First-principles data

PdNiSi2 (Pmn21) by GGA-PBE -> average DOS within approximately ±0.4 eV of the Fermi level 0.307 states/eV per atom
MgSr2B2S6 (C2/m, No. 12), neutral vacant sulfur site (Va_S) (3-fold site), 33-atom cell, chemical potentials of the pure elements by PET-OMat-S+D3(BJ) (machine-learned potential) -> energy of formation 3.82 eV
ZrHfN2 (P4/mmm, No. 123), (110) surface plane, film thickness 6.8 Å by GGA-PBE -> average DOS within approximately ±0.2 eV of the Fermi level 0.377 states/eV per atom
Ge5Si (Imm2, No. 44), (010) surface plane, d_slab = 12.1 Å, hydrogen termination by optB88-vdW (remark: doubtful: it includes the strain energy of another functional's geometry) -> surface energy referenced to the bulk and molecular H2 0.374 J/m²